- Ru2Ge (space group No. 189): PET-OMAD-S (machine-learned potential) G_H 77.45 GPa, polycrystalline Young's modulus (Hill) 209.4 GPa, elastic stiffness coefficient c11 338.4 GPa, elastic stiffness coefficient c12 226.1 GPa, elastic stiffness coefficient c13 175.8 GPa, elastic stiffness coefficient c33 306.0 GPa
- Mo3SSe4Te (space group No. 8): PET-OMat-S+D3(BJ) (machine-learned potential) G_H 33.32 GPa, polycrystalline Young's modulus (Hill) 82.35 GPa, VRH Poisson's ratio 0.236